Calculated properties

At the RPBE//rev-vdW-DF2 level, an adlayer of NiCp on Ni-terminated δ-Ni2Si(100) (axes b < a < c) (1.57 nm² cell) (remark: not checked against measurements) shows an integral formation energy per adsorbate at 0.6 nm⁻², Ni(s)/CH4(g)/H2(g) references of 5.73 eV, an integral formation energy per adsorbate at 1.3 nm⁻², Ni(s)/CH4(g)/H2(g) references of 5.75 eV, an integral formation energy per adsorbate at 2.5 nm⁻², Ni(s)/CH4(g)/H2(g) references of 6.10 eV, an integral formation energy per adsorbate at 3.2 nm⁻², Ni(s)/CH4(g)/H2(g) references of 6.38 eV, an integral formation energy per adsorbate at 3.8 nm⁻², Ni(s)/CH4(g)/H2(g) references of 6.70 eV and an integral formation energy per adsorbate at 4.5 nm⁻², Ni(s)/CH4(g)/H2(g) references of 7.07 eV.
At the rev-vdW-DF2 level, the reaction Ti(C2H4)Cl3* → TiCl3* + C2H4* on Al-terminated γ-TiAl(110) shows a transition-state Ti–C bond length for the bond being broken of 3.81 angstrom, an imaginary frequency of the transition state (magnitude, rigid slab) of 43 cm-1, a total net Bader charge of the adsorbed species in the TS geometry of -2.38 e and a ZPE(TS) − ZPE(reactant state) of -0.02 eV.